clean (111) surface of copper, reaction AlMe2(OiPr) → C5H12AlO* + H* (by C-H scission; AlMe2(OiPr) = isopropoxodimethylaluminium) at a full inhibitor layer of acetic acid (bound by AcOH → C2H3O2* + ½ H2; 6.7 per nm²), less one molecule per cell,, lateral cell area 1.48 nm², under 10 Pa of gas; transition-state theory on optB88-vdW//r2SCAN+rVV10 (remark: not checked against measurements; assumes that the H is carried off; the inhibitors move aside, over an unknown barrier; with estimated vibrations); log10 of the net rate per site in s⁻¹ at 150 °C, ignoring competing reactions -5.7; log10 of the net rate per site in s⁻¹ at 250 °C, ignoring competing reactions -4.6; log10 of the net rate per site in s⁻¹ at 350 °C, ignoring competing reactions -4.1
Lu-doped polar orthorhombic ZrO2 (Pca2₁) with Lu on 6.25% of cation sites and charge-compensating vacancies on 1.56% of O sites, (001) thin film under 0% biaxial strain, one quasirandom Zr30Lu2O63 supercell; DFT-LDA (remark: not checked against measurements); average clamped static dielectric constant 24.5; static dielectric constant perpendicular to the film plane at constant strain 26.6; one third of the trace of the optical dielectric tensor 5.41; ε_a at fixed strain (static, long axis) 20.9; low-frequency dielectric constant along [010], clamped cell 26.0; static relative permittivity ε_r along the polar c-axis at constant strain 26.6
amorphous In-Ga-Zn oxide (In:Ga:Zn = 1:3:2), Zn atom (bonded to 4 O; 2.44 Å from the defect) at interstitial H (charge +1; as a hydroxyl; nearest metals Ga at 2.3 Å, Zn at 2.4 Å, Ga at 3.3 Å, Zn at 3.3 Å and Zn at 3.4 Å); DFT (r2SCAN) (remark: not checked against measurements; a learned potential made the glass; without the cell's charged background, about 0.2 eV higher per unit of positive charge; with the core hole its sign may differ); Zn 1s binding energy shift without final-state effects, relative to the Zn average in the defect-free film 0.02 eV; initial-state Zn 1s core-level binding energy shift relative to the same atom in the defect-free structure 0.14 eV
beryllium- and tin-codoped wurtzite AlN, with 12.5% and 12.5% of cation sites occupied, respectively, 0 GPa, Al36Be6Sn6N48 quasirandom supercell, single configuration; r2SCAN+rVV10 (remark: this method missed its lab check); thickness coupling coefficient kt² 6.9 %
cubic BAs (F-43m), Vac_As–Vac_B pair, charge-state-specific ground-state geometry; DD-r2SCAN (remark: not checked against measurements); relaxation volume (charge state +1, electron reservoir at the VBM) 1.2 Å^3; defect relaxation volume in charge state +1 at E_F = E_CBM 0.2 Å^3; slope of defect formation energy vs. (001) biaxial tensile strain, charge state +1, Fermi level at VBM -17 meV/%; lowest slope of formation energy vs. tensile strain among defect orientations, uniaxial stress along [110], charge +1, Fermi level at the valence band maximum -22 meV/%; maximum strain derivative of the defect formation energy over orientations, uniaxial tension along [110], charge state +1, Fermi level at the VBM 5 meV/%
the gas-phase dissociative electron attachment e⁻ + EtCOMe → CH3C(O)CH2⁻ + CH3, parent molecule: 2-butanone; B2GP-PLYP-D3(BJ)//ωB97X-D3(BJ) (remark: not checked against measurements); thermochemical onset at 0 K 1.80 eV
aqueous conversion of [RuO(NH3)(H2O)4]²⁺ (octahedral, triplet) to [Ru(NH3)(OH)2(H2O)3]²⁺ (octahedral, singlet), atom balance closed with H2O(liq); PBE0-D3(BJ)/SMD//B3LYP-D4 with no outer waters (remark: not checked against measurements); ΔG° at 25 °C 31.3 kJ mol⁻¹
[NiF(H2O)5]⁺(aq) = [NiF(OH)(H2O)4](aq) + H⁺(aq); r2SCAN-D4/SMD//B3LYP-D4 with 12 explicit outer waters (remark: the same calculation in ωB97M-V/SMD missed its lab check; the method's mean absolute error on like measurements is 2.6 log units); pKa (25 °C) 8.9
MoO2(NH3)* dissociation to MoO2* + NH3* on β-Mo2N(001) (Mo/N termination); harmonic transition-state theory on RPBE//rev-vdW-DF2; log10 k_fwd (s⁻¹) at 200 °C 6.0; log10 k_fwd (s⁻¹) at 300 °C 7.2; log10 k_fwd (s⁻¹) at 400 °C 8.1
In monomer on bare ZrN(100), before reaction with the surface; DFT (PBEsol) (remark: the same calculation in r2SCAN+rVV10 missed its lab check); adsorption energy relative to the isolated gas-phase atom (positive = exothermic) 2.36 eV
dopant–vacancy pair (Mn on Ti, vacancy on O) at the 180° domain wall parallel to (100) in tetragonal PbTiO3, a and b lattice-matched to SrTiO3, defect complex of charge 0 at fractional coordinates (0.5, 0.5, 0.5) and (0.5, 0.5, 0) of the nonpolar parent phase, one per 65 Å² of wall, flat-wall motion imposed; HSE06 on r2SCAN+rVV10 geometries (remark: not checked against measurements; may not be converged with the cell's length); intrinsic domain-wall motion barrier (no defect) for the same wall area 0.402 eV
Si–O bond cleavage in Si(OH)F2-OSiH3 (a cluster model of SiO2) by H2SO4 in aqueous solution, 3 more waters included explicitly, 1 mol dm⁻³ etchant with its components already associated, proceeds associatively; r2SCAN-D4/SMD//B3LYP-D4 (remark: this method missed its lab check; the change with temperature is unreliable); log10 of the Eyring rate constant per bond (s⁻¹) at 80 °C and 1 M preassociated etchant 1.2; log10 of the Eyring rate constant per bond (s⁻¹) at 160 °C and 1 M preassociated etchant 1.5